S1 Se3 Sr6 Te2 (space group C2/m, #12)
functional: r2SCAN
mean distance from Sr to its 6 nearest neighbours: 3.195 Å